Computed values

Task: estimate the DFT-r2SCAN result for the (100) surface plane of Ta₂VO₆ in P4₂/mnm, #136 (7.1 Å thin film) (remark: not the ground state).
Answer: mean NN distance 1.921 angstrom, film thickness t from the outermost nuclear positions 6.791 angstrom and minimum atomic pair distance r_min 1.843 angstrom

Q: What does r2SCAN+rVV10 give for a chromium-on-aluminum substitution (Cr(Al)) in V₃Al in Pm3̄n, #223 (1 of 8 replaced) (remark: doubtful: it includes the strain energy of another functional's geometry)?
A: The substitution energy is 0.54 eV.

Q: What does DD-RSH-CAM give for BaO8Cl2 in Fddd?
A: The computed widest DOS gap near the Fermi level EF is 11.36 eV and the computed energy of the lowest unoccupied state relative to the highest occupied state is 11.36 eV.

Q: What does MS-PBEl give for the (110) surface plane of MgLaCuZn in F4̄3m, #216 (4.9 Å thin film)?
A: The work function is 2.75 eV.